{"formula": "AlSb/AlAs0.1875Sb0.8125 on Al0.5625Ga0.4375Sb(001)", "xc": "HSE06 with spin–orbit coupling", "conduction-band offset (AlAs0.1875Sb0.8125 minus AlSb) [eV]": -0.165, "valence-band offset (AlSb minus AlAs0.1875Sb0.8125) [eV]": 0.058, "computed energy gap of AlSb [eV]": 1.505, "computed energy gap of AlAs0.1875Sb0.8125 [eV]": 1.397}
{"formula": "R32 trinickel diselenide (10-11)/F-43m indium arsenide (110) interface", "xc": "r2SCAN+rVV10", "minimum interfacial distance [Å]": 2.33, "interface dipole [eV]": 0.13}
{"formula": "crystalline HfTi/alumina interface", "xc": "r²SCAN", "remark": "a learned potential made the glass", "vacuum work function of the separated metal slab [eV]": 4.055, "unrelaxed work of adhesion [J m⁻²]": 4.049}
{"formula": "aluminum(111) in contact with calcium oxide (001) (rock salt type)", "xc": "r2SCAN+rVV10 with HSE06 band edges", "Schottky barrier height for electrons [eV]": 1.30}
{"formula": "Pt3Sn(111) in contact with barium oxide (001) (rock salt type)", "xc": "r2SCAN+rVV10", "remark": "this method failed a lab check: a work of adhesion's change between two substrates", "W_sep [J m⁻²]": 1.01, "Wad (capped at 2γ_metal) [J m⁻²]": 1.01, "contact angle θ [degrees]": 114}
{"formula": "crystalline Cr3Hf/hafnium oxide interface, interfacial oxygen 2 nm⁻²", "xc": "r²SCAN", "remark": "a learned potential made the glass", "vacuum work function of the separated metal slab [eV]": 3.899, "unrelaxed work of adhesion [J m⁻²]": 3.687}
{"formula": "bismuth(0001) in contact with BaO-terminated barium titanate (001) (cubic perovskite type)", "xc": "r2SCAN+rVV10 with HSE06 band edges", "Schottky barrier height for electrons [eV]": 2.15}
{"formula": "scandium(0001) in contact with barium oxide (001) (rock salt type)", "xc": "r2SCAN+rVV10", "remark": "this method failed its lab check", "W_sep [J m⁻²]": 1.61, "Wad (capped at 2γ_metal) [J m⁻²]": 1.61, "contact angle θ [degrees]": 86}